DFT results

PtMgLiSb (F-43m, #216), (110)-oriented surface, 6.9 Å thin film by DFT-HSE06 -> theoretical band gap 0.00 eV
ScSbO4 (C2/c, #15) by LC-ωPBE -> theoretical widest gap near the Fermi level 10.34 eV, theoretical gap between filled and empty levels 10.34 eV
Sc7GaN8 (C2/m), neutral Sc vacancy (site 2 of 4), 32-atom cell by DFT (LDA) (remark: doubtful) -> net spin moment of the cell 0.413 μB, largest spin moment on one atom 0.128 μB
CaAuIn (Pnma), (100) surface, 10.9 Å film by DFT-r2SCAN -> work function 2.75 eV
Zr2Ti3Si4 (P21/c), Ga substituting for Si (next to 1 Si, 5 Ti and 3 Zr), 1 in 16 by SevenNet-0 (machine-learned potential) -> substitution energy 0.86 eV
IrCrVSi (F-43m, #216), (110)-oriented surface, 4.1 Å thin film by PET-OMat-S (machine-learned potential) -> surface energy 2.00 J/m²
AgAuK2O4 (Amm2, #38), (010)-oriented surface, 4.3 Å thin film by DFT-r2SCAN -> electron affinity 2.67 eV
NpBr3 (P6_3/m, #176), (0001)-oriented surface, 6.5 Å thin film by DFT-PBEsol -> net moment 1.00 μB per atom
SbBO3, Zn at the Sb position in a sheet, site fraction 1/6 by DFT-PBEsol (remark: doubtful) -> substitution energy 1.67 eV
ZrAg2Rb2Se2Te2 (C2, #5), K at the Rb position, site fraction 1/8 by DFT-PBEsol -> theoretical widest gap near the Fermi level 1.575 eV, theoretical gap between filled and empty levels 1.575 eV
YbH2O2Cl (P21/m), (010) surface, 7.0 Å film by DFT-r2SCAN (remark: 4f levels left out) -> ionization potential 7.46 eV
Ti3SiN2 (P6_3/mmc, #194), neutral O in an interstitial position, 48-site supercell by DFT-HSE06 -> density of states within about 0.4 eV of the Fermi level 0.286 states/eV per atom
V3Mn2Co (P4/mmm) by DFT-r2SCAN (remark: doubtful: it includes the strain energy of another functional's geometry) -> energy of formation -0.14 eV per atom
CdK2GeSe2S2 (C2, #5) by DFT-HSE06 -> theoretical band gap 3.35 eV
PtRhIr2 (P4/mmm, #123) by WC -> density of states within about 0.4 eV of the Fermi level 1.311 states/eV per atom
eulytite (Bi4Si3O12), Hf at the Bi position, site fraction 1/8 by DFT-PBEsol -> substitution energy -3.25 eV
PtBaTeO6 (P312, #149), (11-20)-oriented surface, 10.5 Å thin film by r2SCAN+rVV10 (remark: doubtful: the cells may differ in a second way, such as a distortion that only some of them made, so their differences needn't come from the stated change) -> ionization potential 5.70 eV
CsGaO2 (C2/m) by mBJ -> hole mass (harmonic mean over directions) 1.051 m_e
ZrHfPb2O6 (R-3, #148) by DFT-PBEsol (remark: doubtful: the cell and its end members may not have kept one structure) -> energy of mixing from PbZrO3 and PbHfO3 in the R-3c structure -0.116 meV/atom
AuCs2Sb (Cmcm, #63), As at the Sb position, site fraction 1/8 by TPSSh -> theoretical widest gap near the Fermi level 1.700 eV, theoretical gap between filled and empty levels 1.700 eV
Hf2N (P-3m1, #164), (10-10)-oriented surface, 13.9 Å thin film by DFT-HSE06 (remark: doubtful: it includes the strain energy of another functional's geometry) -> surface energy 2.77 J/m²
La2RuIrP2O2 (P-4m2), neutral Ir vacancy, 32-atom cell by DFT-HSE06 -> density of states within about 0.4 eV of the Fermi level 0.105 states/eV per atom
Ga6NAs4Sb (Cm), neutral H interstitial, 36-atom cell by DFT-r2SCAN -> density of states within about 0.4 eV of the Fermi level 0.085 states/eV per atom
Zn2PdBa (Cmcm, #63) by DFT-PBEsol -> lowest optical phonon at the zone centre (negative if imaginary) 47.72 cm⁻¹